Simulation summary

NbSiAs in P4/nmm, no. 129, +2% biaxial strain parallel to (001) / r²SCAN / DOS within ~0.2 eV of E_F 0.234 states/eV per atom / Drude ħω_p (rms average over x, y and z) 2.290 eV / basal-plane Drude plasma energy ħω_p 2.228 eV / Drude plasma energy ħω_p along the c axis 2.408 eV / orientation-averaged ρλ product 40.80 10⁻¹⁶ Ω m² / ρλ figure of merit for basal-plane transport 41.80 10⁻¹⁶ Ω m²